Computed values

At the DFT-r2SCAN level, ZrNbSiGe (Pmm2) shows a density of 6.777 g/cm³, a mean distance to the nearest neighbour of 2.664 Å, a lattice constant a of 3.769 Å, a lattice constant b of 7.642 Å, a lattice constant c of 4.846 Å and a mean distance from the Nb site to its 12 nearest neighbours of 2.919 Å. According to DFT-r2SCAN, monoclinic HfZr4NbN6 (#8) (-3% (001) biaxial strain) has a lattice constant a of 16.16 Å, a lattice constant b of 3.117 Å, a lattice constant c of 5.701 Å, a density of 8.836 g/cm³, a mean distance to the nearest neighbour of 2.202 Å and a shortest distance from Nb to its first shell of neighbours of 2.193 Å. According to PBE0@PBE, tetragonal Sr2ZrSnO6 (#87) has a calculated band gap of 6.5 eV. According to DFT-r2SCAN, monoclinic YScSi2O7 (#5) has an electron effective mass of 2.03 m_e. According to DFT-PBEsol, rhombohedral IrAl3 (#166) (uniaxial [1-100] strain of -0.8%) (remark: doubtful) has a mean Fermi velocity of 6.353 10⁵ m/s. According to DFT-PBEsol, cubic In4Se3S (#221) (remark: without LO-TO splitting) has a highest zone-center phonon of 155 cm-1. According to PET-OMat-S+D3(BJ) (machine-learned potential), LiAgSe (P21) (+1.5% biaxial strain in the (001) plane) has a volume of 18 Å³/atom. At the PET-OMAD-S (machine-learned potential) level, ZrNbN2 (R-3m) shows an energy relative to the P3m1 order of -7.746 meV/atom.